{"compound": "Ru2MgSc3", "space_group": "P4/mmm", "method": "DFT-r2SCAN", "middle principal plasma frequency normalised by the highest": 0.88, "integrated solar absorptance A_sol of an optically flat surface [%]": 44, "luminous transmittance in daylight (10 nm film) [%]": 29, "negative of the ratio of the real to the imaginary part of the permittivity at 633 nm": 0.00, "R(633 nm) [%]": 50, "polarization-dependent reflectance difference (633 nm) [points]": 2}
{"compound": "Al4Fe3Mn2", "space_group": "P-3m1", "method": "DFT-r2SCAN", "middle principal plasma frequency normalised by the highest": 0.99, "integrated solar absorptance A_sol of an optically flat surface [%]": 42, "luminous transmittance in daylight (10 nm film) [%]": 35.6, "negative of the ratio of the real to the imaginary part of the permittivity at 555 nm": 0.00, "R(555 nm) [%]": 42, "polarization-dependent reflectance difference (555 nm) [points]": 5}
{"compound": "GaCaGe", "space_group": "P63/mmc", "method": "DFT-r2SCAN", "middle principal plasma frequency normalised by the highest": 0.63, "integrated solar absorptance A_sol of an optically flat surface [%]": 49, "luminous transmittance in daylight (200 nm film) [%]": 0.00, "negative of the ratio of the real to the imaginary part of the permittivity at 555 nm": 0.00, "R(555 nm) [%]": 51, "polarization-dependent reflectance difference (555 nm) [points]": 0}
{"compound": "Sn4Mn4La3", "space_group": "Immm", "method": "DFT-r2SCAN", "middle principal plasma frequency normalised by the highest": 0.86, "integrated solar absorptance A_sol of an optically flat surface [%]": 49, "luminous transmittance in daylight (200 nm film) [%]": 0.00, "negative of the ratio of the real to the imaginary part of the permittivity at 555 nm": 0.00, "R(555 nm) [%]": 50, "polarization-dependent reflectance difference (555 nm) [points]": 4}
{"compound": "Al4HfC4", "space_group": "P-3m1", "method": "DFT-r2SCAN", "middle principal plasma frequency normalised by the highest": 1, "integrated solar absorptance A_sol of an optically flat surface [%]": 71, "luminous transmittance in daylight (10 nm film) [%]": 50, "negative of the ratio of the real to the imaginary part of the permittivity at 633 nm": 0.00, "R(633 nm) [%]": 34, "polarization-dependent reflectance difference (633 nm) [points]": 3}
{"compound": "Al5RhPa", "space_group": "P4/mmm", "method": "DFT-r2SCAN", "middle principal plasma frequency normalised by the highest": 1, "integrated solar absorptance A_sol of an optically flat surface [%]": 43, "luminous transmittance in daylight (200 nm film) [%]": 0.00, "negative of the ratio of the real to the imaginary part of the permittivity at 555 nm": 0.03, "R(555 nm) [%]": 54, "polarization-dependent reflectance difference (555 nm) [points]": 9}
{"compound": "TaNb3Ga2C2", "space_group": "P3m1", "method": "DFT-r2SCAN", "middle principal plasma frequency normalised by the highest": 1, "integrated solar absorptance A_sol of an optically flat surface [%]": 47, "luminous transmittance in daylight (10 nm film) [%]": 24, "negative of the ratio of the real to the imaginary part of the permittivity at 633 nm": 0.00, "R(633 nm) [%]": 47, "polarization-dependent reflectance difference (633 nm) [points]": 2}
{"compound": "Zr3GeO", "space_group": "Cmcm", "method": "DFT-r2SCAN", "middle principal plasma frequency normalised by the highest": 0.89, "integrated solar absorptance A_sol of an optically flat surface [%]": 45, "luminous transmittance in daylight (10 nm film) [%]": 24, "negative of the ratio of the real to the imaginary part of the permittivity at 633 nm": 0.00, "R(633 nm) [%]": 50, "polarization-dependent reflectance difference (633 nm) [points]": 7}
{"compound": "Ti8C3N4", "space_group": "C2/m", "method": "DFT-r2SCAN", "middle principal plasma frequency normalised by the highest": 0.93, "integrated solar absorptance A_sol of an optically flat surface [%]": 45, "luminous transmittance in daylight (10 nm film) [%]": 34, "negative of the ratio of the real to the imaginary part of the permittivity at 633 nm": 0.15, "R(633 nm) [%]": 54, "polarization-dependent reflectance difference (633 nm) [points]": 7}
{"compound": "Ti6Re5Sn", "space_group": "Immm", "method": "DFT-r2SCAN", "middle principal plasma frequency normalised by the highest": 0.96, "integrated solar absorptance A_sol of an optically flat surface [%]": 43, "luminous transmittance in daylight (10 nm film) [%]": 15, "negative of the ratio of the real to the imaginary part of the permittivity at 633 nm": 0.00, "R(633 nm) [%]": 55, "polarization-dependent reflectance difference (633 nm) [points]": 2}
{"compound": "CuNbGe", "space_group": "P4/nmm", "method": "DFT-r2SCAN", "middle principal plasma frequency normalised by the highest": 0.93, "integrated solar absorptance A_sol of an optically flat surface [%]": 44, "luminous transmittance in daylight (10 nm film) [%]": 22, "negative of the ratio of the real to the imaginary part of the permittivity at 633 nm": 0.00, "R(633 nm) [%]": 53, "polarization-dependent reflectance difference (633 nm) [points]": 3}
{"compound": "AlPt4La2Si3", "space_group": "P-4m2", "method": "DFT-r2SCAN", "middle principal plasma frequency normalised by the highest": 1, "integrated solar absorptance A_sol of an optically flat surface [%]": 42, "luminous transmittance in daylight (200 nm film) [%]": 0.00, "negative of the ratio of the real to the imaginary part of the permittivity at 555 nm": 0.00, "R(555 nm) [%]": 40, "polarization-dependent reflectance difference (555 nm) [points]": 13}